DFT results

PBEsol ΔSCF on r2SCAN+rVV10 geometries predicts that a surface Al atom (bonded to 7 Al, and to O of the adsorbate; 0.3 Å above the adsorbate-free surface's top heavy atom) beside intact adsorbed acetylacetone (enol) on bare Al(111) (coverage 0.91 per nm²) (remark: its lab check passed, but had no case like this) has a core-level Al 2p3/2 binding energy (from the Fermi level, calibrated to one measured line) of 73.13 eV and a core-level Al 2p3/2 binding-energy shift (relative to the substrate's own line) of 0.48 eV.
PBEsol ΔSCF on r2SCAN+rVV10 geometries predicts that an Al atom (in AlClH2N; bonded to N and Cl, and to 2 O of the surface) of the adsorbed product of the step O-AlCl2* + NH3 → O-AlCl(NH2)* + HCl (earlier: AlCl3 monomer binds at O-H and loses Cl as HCl) on α-cristobalite SiO2(101) with 4.9 Q³ silanols/nm² (coverage 0.61 per nm²) (remark: its lab check passed, but had no case like this; its calibration, in a metal, may not carry over; the product may have lower forms) has a core-level Al 2p3/2 binding energy (from the vacuum level of the adsorbate-free surface, calibrated to one measured line) of 80.38 eV.
r2SCAN ΔSCF on r2SCAN+rVV10 geometries gives a surface Al atom (bonded to 6 Ru and 4 Al, and to C of the adsorbate; level with the adsorbate-free surface's top heavy atom) beside reacted GaMe3 (split into CH3Ga (on Ru), CH3 (on Ru) and CH3 (on Al and Ru)) on clean RuAl(110) surface (coverage 1.00 per nm²) (remark: its lab check passed, but had no case like this; its calibration, in a metal, may not carry over; other products may be lower) a core-level Al 2p3/2 binding energy (from the Fermi level, calibrated to one measured line) of 72.19 eV.
PBEsol ΔSCF on r2SCAN+rVV10 geometries gives a surface Al atom (bonded to 5 O, and to O of the adsorbate; 1.9 Å below the adsorbate-free surface's top heavy atom) beside intact adsorbed acetylacetone (enol) on amorphous Al2O3 with 7.2 OH per nm² (coverage 0.90 per nm²) (remark: one small patch, and a learned potential made the glass; the surface is metastable, as it has a lower form; its calibration, in a metal, may not carry over) a core-level Al 2p3/2 binding energy (from the vacuum level of the adsorbate-free surface, calibrated to one measured line) of 79.66 eV.
r2SCAN ΔSCF on r2SCAN+rVV10 geometries gives an Al atom (bonded to 3 C, and to 2 Ni of the surface) of intact adsorbed AlEt3 on bare NiSi(010), in the setting Pnma, whose b is the shortest axis (coverage 0.89 per nm²) (remark: its lab check passed, but had no case like this; the thin slab distorts; the surface is metastable, as it has a lower form; its calibration, in a metal, may not carry over; at best metastable, as a reacted form is lower) a core-level Al 2p3/2 binding energy (from the Fermi level, calibrated to one measured line) of 72.27 eV.
PBEsol ΔSCF on r2SCAN+rVV10 geometries predicts that a surface Al atom (bonded to O and 3 N; 1.8 Å below the surface's top heavy atom; one of 12 alike) of (3OH + H2O)/AlN(0001) with one adsorbate on each top-layer Al (remark: its lab check passed, but had no case like this; the slab has an unscreened polarization field; the surface is metastable, as it has a lower form; its calibration, in a metal, may not carry over) has a core-level Al 2p3/2 binding energy (from the vacuum level, calibrated to one measured line) of 78.12 eV.
r2SCAN ΔSCF on r2SCAN+rVV10 geometries predicts that a surface Al atom (bonded to 8 Ni and 6 Al, and to N of the adsorbate; 2.0 Å below the adsorbate-free surface's top heavy atom) beside adsorbed atomic N on clean NiAl(110) surface (coverage 1.08 per nm²) (remark: its lab check passed, but had no case like this; its calibration, in a metal, may not carry over; a bond of the surface opens) has a core-level Al 2p3/2 binding energy (from the Fermi level, calibrated to one measured line) of 72.85 eV.
RPBE ΔSCF on r2SCAN+rVV10 geometries gives an Al atom (bonded to 3 Cl, and to O of the surface) of intact adsorbed AlCl3 on (111)-oriented TiN with O on every N site of the next growth layer and H attached to one of every three such O atoms (coverage 1.08 per nm²) (remark: its lab check passed, but had no case like this; an idealized termination; its calibration, in a metal, may not carry over) a core-level Al 2p3/2 binding energy (from the Fermi level, calibrated to one measured line) of 75.17 eV.
PBEsol ΔSCF on r2SCAN+rVV10 geometries gives an Al atom (bonded to 3 C) of gaseous triisobutylaluminium (Al(iBu)3) (isolated molecule) (remark: its lab check passed, but lacked some of these elements; its calibration, in a metal, may not carry over) a core-level Al 2p3/2 binding energy (from the vacuum level, calibrated to one measured line) of 78.65 eV.
PBEsol ΔSCF on r2SCAN+rVV10 geometries predicts that an Al atom (in AlCl2H5HfN3; bonded to 2 N and 2 Cl) of the adsorbed product of the step Hf-N-H* + AlCl3 → Hf-N-AlCl2* + HCl (earlier: HfCl4 binds at N-H and loses Cl as HCl, then NH3 replaces the grafted group's Cl with NH2, releasing HCl (three times)) on β-Si3N4(0001) with 6.0 NH2 and 6.0 NH per nm² (coverage 0.67 per nm²) (remark: its lab check passed, but had no case like this; its calibration, in a metal, may not carry over; the product may have lower forms) has a core-level Al 2p3/2 binding energy (from the vacuum level of the adsorbate-free surface, calibrated to one measured line) of 77.29 eV.
RPBE ΔSCF on r2SCAN+rVV10 geometries gives an Al atom (bonded to 3 F) of gaseous aluminium trifluoride (AlF3) (isolated molecule) (remark: its lab check passed, but lacked some of these elements; its calibration, in a metal, may not carry over) a core-level Al 2p3/2 binding energy (from the vacuum level, calibrated to one measured line) of 83.35 eV.
PBEsol ΔSCF on r2SCAN+rVV10 geometries gives an Al atom (bonded to 3 C) of gaseous tris(tert-butyl)aluminium (Al(tBu)3) (isolated molecule) (remark: its lab check passed, but lacked some of these elements; its calibration, in a metal, may not carry over) a core-level Al 2p3/2 binding energy (from the vacuum level, calibrated to one measured line) of 78.65 eV.